{"compound": "In5P3AsSb", "space_group": "R3m", "method": "PET-MAD-S 1.6 (machine-learned potential)", "elastic tensor component C44 [GPa]": 23.30, "Poisson's ratio (Hill)": 0.304, "calculated Vickers hardness (empirical relation) [GPa]": 3.930, "polycrystalline longitudinal elastic wave velocity v_l [km s⁻¹]": 4.245, "transverse elastic wave velocity in the polycrystal [km s⁻¹]": 2.251, "elastic-constant Debye temperature T_D [K]": 246.9}
{"compound": "Nb3Mo5", "space_group": "P-4m2", "method": "PET-OMAD-S (machine-learned potential)", "elastic tensor component C44 [GPa]": 55.19, "Poisson's ratio (Hill)": 0.352, "polycrystalline longitudinal elastic wave velocity v_l [km s⁻¹]": 5.648, "transverse elastic wave velocity in the polycrystal [km s⁻¹]": 2.698, "elastic-constant Debye temperature T_D [K]": 358.3}
{"compound": "As1 Ba3 Cl3", "space_group": "Pm-3m", "method": "DFT (PBEsol)", "elastic tensor component C44 [GPa]": 10.66, "Poisson's ratio (Hill)": 0.265, "polycrystalline longitudinal elastic wave velocity v_l [km s⁻¹]": 3.736, "transverse elastic wave velocity in the polycrystal [km s⁻¹]": 2.114, "elastic-constant Debye temperature T_D [K]": 210.3}
{"compound": "Ba1 Hg1 S2", "space_group": "R-3m", "method": "PET-OMat-S (machine-learned potential)", "elastic tensor component C44 [GPa]": 1.52, "Poisson's ratio (Hill)": 0.420}
{"compound": "ordered FrZn0.5Cd0.5I3", "space_group": "P-3m1", "method": "PET-MAD-S 1.6 (machine-learned potential)", "elastic tensor component C44 [GPa]": 2.14, "Poisson's ratio (Hill)": 0.314}
{"compound": "Ga2 Gd1 Ir2", "space_group": "I4/mmm", "method": "MACE-MPA-0 (machine-learned potential)", "elastic tensor component C44 [GPa]": 45.39, "Poisson's ratio (Hill)": 0.327, "polycrystalline longitudinal elastic wave velocity v_l [km s⁻¹]": 3.972, "transverse elastic wave velocity in the polycrystal [km s⁻¹]": 2.013, "elastic-constant Debye temperature T_D [K]": 255.2}
{"compound": "HfVNi2Ge4", "space_group": "P4mm", "method": "PET-OMat-S (machine-learned potential)", "elastic tensor component C44 [GPa]": 84.77, "Poisson's ratio (Hill)": 0.291, "polycrystalline longitudinal elastic wave velocity v_l [km s⁻¹]": 5.061, "transverse elastic wave velocity in the polycrystal [km s⁻¹]": 2.749, "elastic-constant Debye temperature T_D [K]": 371.3}
{"compound": "Cu2 I4 Zn1", "space_group": "I-42m", "method": "PET-MAD-S 1.6 (machine-learned potential)", "elastic tensor component C44 [GPa]": 18.50, "Poisson's ratio (Hill)": 0.281, "polycrystalline longitudinal elastic wave velocity v_l [km s⁻¹]": 2.760, "transverse elastic wave velocity in the polycrystal [km s⁻¹]": 1.523, "elastic-constant Debye temperature T_D [K]": 160.9}
{"compound": "Rh3 Sn1", "space_group": "Pm-3m", "method": "hybrid DFT (HSE06)", "elastic tensor component C44 [GPa]": 123.0, "Poisson's ratio (Hill)": 0.346, "polycrystalline longitudinal elastic wave velocity v_l [km s⁻¹]": 5.314, "transverse elastic wave velocity in the polycrystal [km s⁻¹]": 2.581, "elastic-constant Debye temperature T_D [K]": 350.9}
{"compound": "In3Al3As2Sb4", "space_group": "P3m1", "method": "DFT (PBEsol)", "elastic tensor component C44 [GPa]": 22.72, "Poisson's ratio (Hill)": 0.288, "calculated Vickers hardness (empirical relation) [GPa]": 3.830, "polycrystalline longitudinal elastic wave velocity v_l [km s⁻¹]": 4.146, "transverse elastic wave velocity in the polycrystal [km s⁻¹]": 2.262, "elastic-constant Debye temperature T_D [K]": 242.7}
{"compound": "Zr2Mo3Al", "space_group": "R-3m", "method": "SevenNet-0 (machine-learned potential)", "elastic tensor component C44 [GPa]": 34.85, "Poisson's ratio (Hill)": 0.399, "polycrystalline longitudinal elastic wave velocity v_l [km s⁻¹]": 5.316, "transverse elastic wave velocity in the polycrystal [km s⁻¹]": 2.179, "elastic-constant Debye temperature T_D [K]": 279.1}
{"compound": "Cu2 La1 O4 Y1", "space_group": "P-3m1", "method": "SevenNet-l3i5+D3(BJ) (machine-learned potential)", "elastic tensor component C44 [GPa]": 8.46, "Poisson's ratio (Hill)": 0.398}
{"compound": "B4 Sc1 V1", "space_group": "P6/mmm", "method": "PET-OMAD-S (machine-learned potential)", "elastic tensor component C44 [GPa]": 216.4, "Poisson's ratio (Hill)": 0.125, "polycrystalline longitudinal elastic wave velocity v_l [km s⁻¹]": 10.62, "transverse elastic wave velocity in the polycrystal [km s⁻¹]": 6.953, "elastic-constant Debye temperature T_D [K]": 1106}
{"compound": "Ag1 Ti1 Zr1", "space_group": "P4/nmm", "method": "MACE-MPA-0 (machine-learned potential)", "elastic tensor component C44 [GPa]": 49.01, "Poisson's ratio (Hill)": 0.343, "polycrystalline longitudinal elastic wave velocity v_l [km s⁻¹]": 4.484, "transverse elastic wave velocity in the polycrystal [km s⁻¹]": 2.193, "elastic-constant Debye temperature T_D [K]": 273.3}
{"compound": "Al1 Cu1 O6 Sn2", "space_group": "R3", "method": "MACE-MPA-0 (machine-learned potential)", "elastic tensor component C44 [GPa]": 54.47, "Poisson's ratio (Hill)": 0.327, "polycrystalline longitudinal elastic wave velocity v_l [km s⁻¹]": 6.362, "transverse elastic wave velocity in the polycrystal [km s⁻¹]": 3.226, "elastic-constant Debye temperature T_D [K]": 479.6}
{"compound": "In6 Sc1 Zr1", "space_group": "P4/mmm", "method": "PET-MAD-S 1.6 (machine-learned potential)", "elastic tensor component C44 [GPa]": 27.66, "Poisson's ratio (Hill)": 0.347, "polycrystalline longitudinal elastic wave velocity v_l [km s⁻¹]": 3.478, "transverse elastic wave velocity in the polycrystal [km s⁻¹]": 1.684, "elastic-constant Debye temperature T_D [K]": 199.9}